First-principles data

According to DFT-r2SCAN, ordered Sn0.4Si0.6 (#44) (biaxial ε_∥ = +1%, (100) plane) has a density of states within about 0.2 eV of the Fermi level of 0.034 states/eV per atom.
According to DFT-r2SCAN, Ni2FeGe (#123) (biaxial ε_∥ = -1%, (001) plane) (remark: not the ground state) has a density of states within about 0.2 eV of the Fermi level of 0.585 states/eV per atom, a mean Fermi velocity of 3.963 10⁵ m/s, a spin polarisation near the Fermi level of -4.26 % and a largest spin moment on one atom of 2.686 μB.
According to DFT-PBEsol, tantalum(III) nitride (#187) (constrained to the WN lattice) has a density of states within about 0.2 eV of the Fermi level of 0.032 states/eV per atom, a shear modulus (Hill average) of 296.8 GPa, a Young's modulus (Hill average) of 731.2 GPa, an elastic constant C11 of 827.8 GPa, an elastic constant C12 of 293.5 GPa and an elastic constant C13 of 223.3 GPa. In the lab, unstrained TaN (ε, P-62m) shows a Young's modulus of 575.65 GPa (293 K).
At the DFT-r2SCAN level, Li2PtGa (F-43m) (+3% biaxial strain in the (110) plane) shows a density of states within about 0.2 eV of the Fermi level of 0.331 states/eV per atom and a mean Fermi velocity of 8.818 10⁵ m/s.
At the DFT-PBE level, Al2Cu4Ni (#160) (biaxial ε_∥ = +1.5%, (0001) plane) shows a density of states within about 0.2 eV of the Fermi level of 0.388 states/eV per atom, an energy relative to the unstrained cell of 3.718 meV/atom and a mean in-plane stress, positive in tension of 3.138 GPa.
At the r2SCAN+rVV10 level, TaTiC2 (#59) (+4.5% [001]/[100] shear strain) shows a density of states within about 0.2 eV of the Fermi level of 0.285 states/eV per atom, an energy relative to the unstrained cell of 17.36 meV/atom and a shear stress of 11.59 GPa.
According to DFT-PBEsol, Mo2W2ZrHf (#44) ((001) biaxial strain, ε_∥ = +2.25%, ε_⊥ = 0) has a density of states within about 0.2 eV of the Fermi level of 0.502 states/eV per atom, an energy relative to the unstrained cell of 25.47 meV/atom and a mean in-plane stress, positive in tension of 9.855 GPa.
According to DFT-PBEsol, ZnSiN2 (P-6m2) (at 6 GPa) has a density of states within about 0.2 eV of the Fermi level of 0.356 states/eV per atom and a mean Fermi velocity of 3.937 10⁵ m/s.
According to DFT-PBE, Mo2WHfN4 (#12) (biaxial ε_∥ = +2%, (001) plane) has a density of states within about 0.2 eV of the Fermi level of 0.382 states/eV per atom, an energy relative to the unstrained cell of 17.74 meV/atom and a mean in-plane stress, positive in tension of 13.19 GPa.
According to DFT-PBEsol, L12 Pt3Mn (#221) has a density of states within about 0.2 eV of the Fermi level of 0.801 states/eV per atom, a mean Fermi velocity of 3.953 10⁵ m/s, a spin polarisation near the Fermi level of 28.94 %, a shear modulus (Hill average) of 104.4 GPa, a Young's modulus (Hill average) of 275.0 GPa and an elastic constant C11 of 350.5 GPa.
According to DFT-PBE, MoZrTi2Si4 (#6) (-3% uniaxial deformation along [001]) has a density of states within about 0.2 eV of the Fermi level of 0.601 states/eV per atom, an energy relative to the unstrained cell of 7.275 meV/atom and a uniaxial stress, positive in tension of -4.910 GPa.
According to PBE+D3(BJ), PtSeTe (P3m1) has a density of states within about 0.2 eV of the Fermi level of 0.331 states/eV per atom and a mean Fermi velocity of 5.468 10⁵ m/s.
According to DFT-PBE, Zn3LaSi2 (#191) has a density of states within about 0.2 eV of the Fermi level of 0.455 states/eV per atom, a shear modulus (Hill average) of 37.07 GPa, a Young's modulus (Hill average) of 95.67 GPa, an elastic constant C11 of 120.8 GPa, an elastic constant C12 of 43.06 GPa and an elastic constant C13 of 52.93 GPa.
At the DFT-r2SCAN level, titanium monosilicide (#65) (biaxial ε_∥ = +0.8%, (010) plane) shows a density of states within about 0.2 eV of the Fermi level of 0.506 states/eV per atom, an energy relative to the unstrained cell of 1.328 meV/atom and a mean in-plane stress, positive in tension of 1.764 GPa.
According to DFT-PBE, ordered Zr0.25Ti0.75N (#65) (biaxial ε_∥ = +1.6%, (001) plane) has a density of states within about 0.2 eV of the Fermi level of 0.444 states/eV per atom, an energy relative to the unstrained cell of 8.501 meV/atom and a mean in-plane stress, positive in tension of 8.162 GPa.
According to DFT-r2SCAN, a sheet of NbS2 has a density of states within about 0.2 eV of the Fermi level of 0.893 states/eV per atom.
According to DFT-PBEsol, AlInNSb (#156) (+1.5% [11-20]/[1-100] shear strain) has a density of states within about 0.2 eV of the Fermi level of 0.241 states/eV per atom and a shear stress of 0.143 GPa.
At the DFT-r2SCAN level, delta′-niobium(III) nitride shows a density of states within about 0.2 eV of the Fermi level of 0.282 states/eV per atom, a mean Fermi velocity of 4.609 10⁵ m/s and an energy relative to the WC type structure of 202.7 meV/atom.
According to TPSS, TaHfB2 (#123) has a density of states within about 0.2 eV of the Fermi level of 0.316 states/eV per atom and a mean Fermi velocity of 7.709 10⁵ m/s.
According to WC, InNaO (P4/mmm) (-1.2% biaxial strain in the (001) plane) has a density of states within about 0.2 eV of the Fermi level of 0.218 states/eV per atom and a mean Fermi velocity of 5.658 10⁵ m/s.
At the DFT-r2SCAN level, NiPtCo (#107) shows a density of states within about 0.2 eV of the Fermi level of 0.795 states/eV per atom, a mean Fermi velocity of 4.119 10⁵ m/s, a spin polarisation near the Fermi level of -59.28 % and a largest spin moment on one atom of 2.072 μB.
According to DFT-PBEsol, PdPtGeSi (#31) has a density of states within about 0.2 eV of the Fermi level of 0.256 states/eV per atom.
According to PBE+D3, Sn2Ag3Cu3 (#6) (remark: doubtful) has a density of states within about 0.2 eV of the Fermi level of 0.372 states/eV per atom.
According to MS2, Pd (Fm-3m) (-2% biaxial strain in the (001) plane) has a density of states within about 0.2 eV of the Fermi level of 1.881 states/eV per atom and a mean Fermi velocity of 3.216 10⁵ m/s.
At the DFT (LDA) level, TaMoS3Se (P3m1) shows a density of states within about 0.2 eV of the Fermi level of 0.419 states/eV per atom.
At the DFT-PBEsol level, WTa (#67) shows a density of states within about 0.2 eV of the Fermi level of 0.668 states/eV per atom and a mean Fermi velocity of 6.009 10⁵ m/s.
According to DFT-PBEsol, FeSi-type chromium monosilicide (+1% uniaxial deformation along [111]) has a density of states within about 0.2 eV of the Fermi level of 1.061 states/eV per atom, an energy relative to the unstrained cell of 1.161 meV/atom and a uniaxial stress, positive in tension of 3.248 GPa.
According to DFT-PBE, SnIn2Au2Sb (#115) has a density of states within about 0.2 eV of the Fermi level of 0.391 states/eV per atom.
At the DFT-PBEsol level, Al2TiHf3C2 (#156) (biaxial ε_∥ = +1.5%, (10-10) plane) shows a density of states within about 0.2 eV of the Fermi level of 0.320 states/eV per atom, an energy relative to the unstrained cell of 6.524 meV/atom and a mean in-plane stress, positive in tension of 4.525 GPa.
According to DFT (LDA), indium(II) sulfide (#216) has a density of states within about 0.2 eV of the Fermi level of 0.585 states/eV per atom and a mean Fermi velocity of 4.623 10⁵ m/s.
According to RPBE, Sn2CuAu (#187) (biaxial ε_∥ = +1.6%, (0001) plane) has a density of states within about 0.2 eV of the Fermi level of 0.361 states/eV per atom.
According to DFT-r2SCAN, PtTaS4 (#10) (at 0.5 GPa) has a density of states within about 0.2 eV of the Fermi level of 0.532 states/eV per atom.